crystal  case  functional  remark  result
HfF4 (100)  ligand transfer F* + AlCl(CH3)2 → CH3* + AlFCl(CH3), which hands CH3 to a top Hf atom (originally bonded to 6 F), 1.52 nm² cell  r2SCAN+rVV10  -  zero-point correction to the activation barrier from the adsorbed state 0.02 eV; zero-point energy correction to the transition-state energy, relative to the separated reactants 0.09 eV; ZPE correction to the adsorption energy before reaction 0.06 eV; ΔE_ZPE for the reaction, from isolated reactants to isolated products -0.02 eV
clean Si(001)-(2×1) with a top layer of As  reaction Al (adatom) + As (top layer) → Al (top layer) + As (adatom) (an adatom's exchange into the top layer), 2.36 nm² cell  r2SCAN+rVV10  -  ZPE correction to Ea 0.00 eV; ZPE contribution to the reaction energy ΔE 0.00 eV
otherwise clean Si(001)-2×1 under +1.5% in-plane strain  reaction H* + H* → H2(g) (recombinative desorption) at neighbouring atoms of two dimers in one row (Si-H and Si-H), 2.44 nm² cell  r2SCAN+rVV10  a bare dimer is flat rather than buckled in some state; on this stretched face a flat dimer may be lower  ZPE correction to Ea -0.10 eV; zero-point energy correction to the reaction energy to the separated products -0.16 eV
NH2/NH-terminated β-Si3N4(0001) (6.0 and 6.0 nm⁻², respectively)  reaction N-SiH2I* + N → N-SiHI* + NH (hydrogen abstraction by a radical; following N-H* + SiH2I2 → N-SiH2I* + HI; the grafted Si is bonded to one NH of the surface), 1.50 nm² cell  r2SCAN+rVV10  -  zero-point energy correction to the activation barrier from the adsorbed state -0.12 eV; zero-point energy correction to the transition-state energy relative to the separated reactants -0.10 eV; ZPE(separated products) − ZPE(separated reactants) -0.05 eV